Formula	Symmetry	Method	Result	lab value
Ga12Pt6Ba	R-3m	r²SCAN	plasma frequency 1.97 eV; rms Fermi velocity 3.61 ×10⁵ m/s; resistivity times mean free path 49.4 ×10⁻¹⁶ Ω m²; lowest plasma frequency 1.82 eV; highest plasma frequency 2.23 eV; resistivity times mean free path along best axis 39.0 ×10⁻¹⁶ Ω m²	-
Ba2SrNb5O15	P4/mbm	r²SCAN	plasma frequency 2.21 eV; rms Fermi velocity 4.73 ×10⁵ m/s; resistivity times mean free path 49.6 ×10⁻¹⁶ Ω m²; lowest plasma frequency 1.39 eV; highest plasma frequency 3.27 eV; resistivity times mean free path along best axis 23.3 ×10⁻¹⁶ Ω m²	-
RhCuGe	P4/nmm	r²SCAN	interband ε2 (3 eV) 12; interband ε2 (5 eV) 8.6	-
CaZr4Zn5	P4/mmm	r²SCAN	resistivity times mean free path along worst axis 160 ×10⁻¹⁶ Ω m²	-
AgSO3 (silver dithionate)	P2_1/c	r²SCAN	energy above hull 62 meV/atom; cohesive energy 3.83 eV/atom; density 4.10 g/cm³	-
TaMgF6	C2/m	r²SCAN	sizes of spin moments (with spin-orbit coupling, Ta) 0.38 μB; net spin moment (with spin-orbit coupling) 0.96 μB per formula unit	-
RaZnPH	P3m1	r²SCAN	r2SCAN gap without the coupling 1.69 eV	-
VW3Mo2	Cmmm	r²SCAN	calculated band gap 0.0 eV	-
Mn3K4F10	I4/mmm	r2SCAN+U	net magnetic moment 0.0 μB per atom	-
Rh2Te	Pnma	HSE	calculated band gap with spin-orbit coupling 0.00 eV	Rh2Te (phase not stated): band gap 0 eV (a metal, no gap)
Mo2VNb	Pmma	r²SCAN	colour CIELAB (L*) 82; colour CIELAB (a*) -1; colour CIELAB (b*) 3; colour CIELAB (C*) 3	-
AlMnCoO4	P4_122	HSE	calculated band gap 1.9 eV	-
SnTi2O6	P-31m	r²SCAN	bulk over shear modulus 1.86; longitudinal sound speed 8.45 km/s; transverse sound speed 4.73 km/s; mean sound speed 5.26 km/s; Debye temperature 710 K; minimum lattice thermal conductivity 2.0 W/(m K)	-
La3SbN	P4/mbm	r2SCAN+rVV10	field gradient Vzz (Sb) 3.77 ×10²¹ V/m²; field gradient's asymmetry (Sb) 0.38; quadrupole coupling size (Sb) 49.5 MHz; highest NQR line (Sb) 14.5 MHz; field gradient Vzz (N) 0.09 ×10²¹ V/m²; field gradient's asymmetry (N) 0.00	-
Pr4NaN2I7	Pna2_1	r2SCAN+rVV10	formation energy -1.7 eV per atom	-
Al3MnHf3Ge2	P-62m	r²SCAN	log moment slope with log volume 11.6; hydrostatic bulk modulus 130 GPa	-
Ni3Co2Fe5	C2/m	r²SCAN	states at the Fermi level 0.58 per eV per atom	-
Ag2SbAsS4	Imma	r²SCAN	interband ε2 (0.5 eV) 0.02; interband ε2 (0.75 eV) 0.04; interband ε2 (1 eV) 0.59; interband ε2 (1.25 eV) 11; interband ε2 (1.5 eV) 12; interband ε2 (2 eV) 27	-
C13H20ClN3O2	P-1	r2SCAN+rVV10	volume 9 Å³ per atom	-
LaPd2CuGa2	Cmmm	r²SCAN	colour CIELAB (L*) 78; colour CIELAB (a*) 2; colour CIELAB (b*) 9; colour CIELAB (C*) 9	-
SnHPO3 (tin(II) phosphite)	Cc	r2SCAN+rVV10	bulk over shear modulus 1.10; longitudinal sound speed 3.52 km/s; transverse sound speed 2.25 km/s; mean sound speed 2.48 km/s; Debye temperature 306 K; minimum lattice thermal conductivity 0.77 W/(m K)	-
FeZn3Ca4Si8O24	P1	r2SCAN+U	electrons per atom (filled shells, O 2p) 5.2; band centre from the valence band top (filled shells, O 2p) -4.98 eV	-
Ni4MgSc5	P4/mmm	r²SCAN	formation energy -0.4 eV per atom	-
Ag3YF7	Cm	r²SCAN	net magnetic moment 0.1 μB per atom	-